* MnNi2CuN (P4/mmm): MACE-MPA-0 (machine-learned potential) (remark: not the ground state) elastic constant C44 75.69 GPa, Poisson's ratio (Hill average) 0.295, longitudinal speed of sound in a polycrystal 6.101 km/s, transverse speed of sound in a polycrystal 3.288 km/s, elastic Debye temperature 492.9 K
* Pb4Cd2S3Se3 (C2/m), +2.25% [010] uniaxial strain: r²SCAN (remark: without LO-TO splitting) highest zone-center phonon frequency 207 cm-1
* InCl2Br (C2/m), applied [010]–[001] shear of +4.5%: r²SCAN+D3(BJ) lowest optical phonon at the zone centre (negative if imaginary) 56.41 cm⁻¹
* Zr2TaRh (Cmmm): HSEsol density of states within about 0.4 eV of the Fermi level 0.634 states/eV per atom
* MgNiO2 (I41/amd): rigid-ion Morse (force field) (remark: not the ground state) volume 9.4 Å³/atom
* Mg2Zn2TeS3 (Cm): r²SCAN volume 23.3 Å³/atom
* AgAu2Cu5 (Cmmm): EAM (force field) volume 14.0 Å³/atom
* rutile SnO2 (P42/mnm), -0.8% [110] uniaxial strain: GGA-PBEsol energy relative to the unstrained cell 0.816 meV/atom, uniaxial stress, positive in tension -2.694 GPa
* ReAlSi (P4/nmm): r²SCAN-L formation energy -0.45 eV/atom
* PdSe2Br2Cl4 (P-1): HSE06+D3 calculated smallest direct gap 3.004 eV
* BaAl2S4 (I422): r²SCAN elastic constant C33 110.3 GPa, elastic constant C44 21.82 GPa, Poisson's ratio (Hill average) 0.251, longitudinal speed of sound in a polycrystal 4.702 km/s, transverse speed of sound in a polycrystal 2.710 km/s, elastic Debye temperature 303.7 K
* Sn4SiGe5 (Imm2), under biaxial strain of -3% in the (010) plane: GFN1-xTB (tight binding) volume 26.4 Å³/atom
* Sn2Ge3Si3 (Cmm2): HSE formation energy 0.10 eV/atom
* GeSi3 (P3m1), at 8 gigapascals: Tersoff (force field) volume 19.2 Å³/atom
* Zr4SnGe (Imma): HSE12s density of states within about 0.4 eV of the Fermi level 0.646 states/eV per atom, energy of mixing from Zr2Ge and Zr2Sn in the P4/nmm structure 27.49 meV/atom
* Pb4GeS3Se2 (I4mm): HSE calculated smallest direct gap 1.022 eV